{"formula": "HfTeSe", "sg": "P63mc", "xc": "r2SCAN+rVV10", "density [g/cm³]": 7.46, "energy relative to competing phases [meV/atom]": 16, "atomization energy per atom [eV atom⁻¹]": 5.21}
{"formula": "orthorhombic YF3", "sg": "Pnma", "xc": "DFT (r2SCAN)", "lattice thermal conductivity κ_a at room temperature from r2SCAN BTE calculations [W m⁻¹ K⁻¹]": 4.98, "lattice thermal cond. κ_latt ∥ b (T = 300 K, r2SCAN, Boltzmann eq.) [W m⁻¹ K⁻¹]": 4.96, "κ_L along c at room temperature (r2SCAN-BTE) [W m⁻¹ K⁻¹]": 3.17, "MFP below which phonons contribute 50% of κ_lat at room temperature (r²SCAN, BTE) [nm]": 11.6, "direction-averaged phonon thermal conductivity of the isotopically pure crystal at room temperature from the Boltzmann transport equation with r2SCAN [W m⁻¹ K⁻¹]": 4.37, "r2SCAN BTE 4ph share of heat-carrying phonon scattering at room temperature [%]": 7.0}
{"formula": "LiBiSe2", "sg": "P-3m1", "xc": "r2SCAN+rVV10", "density [g/cm³]": 6.46, "energy relative to competing phases [meV/atom]": 27, "atomization energy per atom [eV atom⁻¹]": 3.19}
{"formula": "ordered W0.5Mo0.5S2", "sg": "P-6m2", "xc": "DFT (r2SCAN)", "optical dielectric constant calculated with r2SCAN": 11.40}
{"formula": "NaPtRhO4", "sg": "Imma", "xc": "DFT (r2SCAN)", "shear modulus of elasticity [GPa]": 44, "elastic modulus (E) [GPa]": 120}
{"formula": "Be2SiO4", "sg": "I-42d", "case": "temperature: 300", "xc": "hybrid DFT (HSE06)", "lattice thermal cond. κ_latt ∥ c (T = 300 K, HSE06, Boltzmann eq.) [W m⁻¹ K⁻¹]": 83.23}
{"formula": "WSeS", "sg": "P-3m1", "xc": "r2SCAN+rVV10", "density [g/cm³]": 8.43, "energy relative to competing phases [meV/atom]": 13, "atomization energy per atom [eV atom⁻¹]": 5.46}
{"formula": "La4CON2", "sg": "I4/mmm", "xc": "a learned potential, harmonic, on a structure that the potential relaxed and DFT didn't", "lowest Γ-point optical phonon frequency from a machine-learned potential (negative if imaginary) [cm⁻¹]": -19, "highest zone-centre mode wavenumber from an ML force field neglecting LO/TO splitting [cm⁻¹]": 1401, "minimum phonon frequency over cell-doubling q-points with a machine-learned interatomic potential (negative values denote imaginary frequencies) [cm⁻¹]": -32, "frequency of the most unstable phonon mode with a machine-learned interatomic potential (negative, or 0 if all modes are stable) [cm⁻¹]": -32, "MLIP maximum phonon frequency [cm⁻¹]": 1404}